Calculations on a neutral vacant rhodium site (VRh) in RhZnSb (F4̄3m) (24-atom cell, from the pure elements) with SevenNet-0 (machine-learned potential) yield a ΔEf of 1.18 eV.

With r2SCAN meta-GGA, we obtain for Sr4Ga2SiGeN2 (Pm) a Debye temperature ΘD from the average sound velocity of 334.1 K.

Calculations on an arsenic-on-oxygen substitution (AsO) (site 4 of 4) in BaH₂I₂O₇ (C2/c) (1 in 14) with DFT (PBEsol) yield a total magnetization of the cell of 1 μ_B and a maximum local spin moment of 0.183 μ_B.

Calculations on a neutral Sn vacancy (site 3 of 4) in Sn4PtS9Se (P3m1) (45-atom cell, from the pure elements) with rVV10 yield a ΔEf of 2.81 eV.

With HSE03, we obtain for Ti2TaGe (P4/mmm) an electronic DOS in a window of about ±0.4 eV centered on the Fermi energy of 0.642 states/eV per atom.

Calculations on a neutral vacant uranium site (VU) in Ba₂UCoS₆ (Fm3̄m) (40-atom cell, from the pure elements) with PET-OMat-S (machine-learned potential) yield a ΔEf of 6.92 eV.

With BEEF-vdW, we obtain for a tin-on-titanium substitution (SnTi) (site 1 of 3) in MgTi₅N₆ (C2/m) (1 in 15) (remark: doubtful: it includes the strain energy of another functional's geometry) a ΔE_sub of 6.15 eV.

Calculations on a slab model of the (100) surface of YPdBC (about 9 Å thick (on the ordered crystal's own axes)) with HSE06 hybrid DFT yield a calculated VBM–CBM gap of 0.00 eV.

Calculations on a (110) slab of perite PbBiO₂Cl (15.3 Å film) with DFT (PBEsol) yield an EA of 3.25 eV.

Calculations on BaMoO₄ (I4₁/amd) with HSE06 hybrid DFT yield a cell length a of 8.030 Å and a lattice parameter c of 7.132 Å.

With vdW-DF3-opt1, we obtain for Pt4Sn (C2/c) an electronic DOS in a window of about ±0.4 eV centered on the Fermi energy of 0.591 states/eV per atom.

Calculations on BaPdO₃ (C2/m) with HSE06 hybrid DFT yield a V/N of 14.9 Å³/atom.

Calculations on a neutral vacant indium site (VIn) in HInO₂ (P2₁3) (64-atom cell) with r2SCAN meta-GGA yield a calculated largest Eg near the Fermi energy of 1.473 eV and a calculated energy gap between occupied and unoccupied states of 1.473 eV. In experiments on undoped HInO2 (phase not stated), the band gap is 3.7 eV.

With r2SCAN meta-GGA, we obtain for a neutral vacant gallium site (VGa) (4-fold site) in ZnGa₂O₄ (Imma) (28-atom cell) a calculated largest Eg near the Fermi energy of 1.562 eV and a calculated energy gap between occupied and unoccupied states of 0.000 eV.

Calculations on a chromium-on-niobium substitution (CrNb) in CuAu-type NbIr (1 in 16) with r2SCAN meta-GGA yield a ΔE_sub of 0.90 eV.

Calculations on an ultrathin sheet of SiTe (C2) (1 layer) with rVV10 yield a calculated VBM–CBM gap of 0.44 eV. In the lab, bulk SiTe (amorphous) shows an optical gap of 1.24 eV (mobility edge to mobility edge transition, pump-probe reflectivity).

With HSE06 hybrid DFT, we obtain for Ag7Cu2 (C2/m) an electronic DOS in a window of about ±0.2 eV centered on the Fermi energy of 0.228 states/eV per atom.

Calculations on a neutral vacant tantalum site (VTa) (next to 3 C and 3 N) in Ta₄WC₂N₃ (Cm) (30-atom cell) with HSEsol yield an electronic DOS in a window of about ±0.4 eV centered on the Fermi energy of 0.217 states/eV per atom.

With DFT (PBEsol), we obtain for an oxygen-on-nitrogen substitution (ON) in rock-salt ZrN (Fm3̄m) (1 in 27) an electronic DOS in a window of about ±0.4 eV centered on the Fermi energy of 0.325 states/eV per atom.

Calculations on the neutral copper self-interstitial (Cuᵢ) in AuCuSn₂ (P1) (24-atom cell) with HISS yield an electronic DOS in a window of about ±0.4 eV centered on the Fermi energy of 0.304 states/eV per atom.

Calculations on Ti₄MnSe₈ (F4̄3m) with r2SCAN meta-GGA yield a lowest optical phonon frequency at Γ (imaginary shown as negative) of -85.72 cm^-1.

Calculations on a neutral vacant hafnium site (VHf) (site 1 of 2) in Hf₆C₅O (C2/m) (36-atom cell, from the pure elements) with HSE06 hybrid DFT (remark: doubtful: it includes the strain energy of another functional's geometry) yield a ΔEf of 7.00 eV.

Calculations on the (001) surface of LiYF4 (I41/a) (13.3 Å film) with r2SCAN meta-GGA yield a valence band maximum below the vacuum level of 9.21 eV.

Calculations on gamma-TeO₂ with HSE06 hybrid DFT yield a calculated largest Eg near the Fermi energy of 4.250 eV and a calculated energy gap between occupied and unoccupied states of 4.250 eV. Measurements on TeO2 (amorphous) find an optical gap of 3.79 eV (bulk glass).

Calculations on In substituting for Al in NiCu2Al (P4/mmm) (1 in 8) with r2SCAN meta-GGA yield an electronic DOS in a window of about ±0.4 eV centered on the Fermi energy of 0.409 states/eV per atom.

Calculations on a (112̄0) slab of CoNiCu₃ (R3m) (6.2 Å film) with r2SCAN+rVV10 yield a magnetic moment per atom of 0.52 μB per atom.

With PET-OMat-S (machine-learned potential), we obtain for Ta₃Nb₈ (C2/m) a bulk elastic modulus of 172 GPa.

Calculations on neutral interstitial hydrogen (Hᵢ) in Zn₂CdTe₃ (Cmc2₁) (36-atom cell) with DD-RSH-CAM yield a calculated energy gap between occupied and unoccupied states of 1.002 eV, a total magnetization of the cell of 1 μ_B and a maximum local spin moment of 0.318 μ_B.

Calculations on a zirconium-on-bismuth substitution (ZrBi) in Cs₂LiBiCl₆ (Fm3̄m) (1 in 4) with r2SCAN meta-GGA yield a ΔE_sub of -3.00 eV.

Calculations on In₂SnTeO₈ (Cmmm) with r2SCAN meta-GGA yield a calculated direct band gap of 1.360 eV.

With optB88-vdW, we obtain for Si substituting for Al (7-fold site) in Mg3Ag2Al7 (R-3m) (1 in 28) (remark: doubtful) an electronic DOS in a window of about ±0.4 eV centered on the Fermi energy of 0.341 states/eV per atom.

Calculations on N substituting for O (site 6 of 8) in SnO2 (P1) (12.5% N) with WC (remark: doubtful: differences from other cells or methods may come from unequal k-meshes, smearings or other settings) yield a maximum local spin moment of 0.326 μ_B.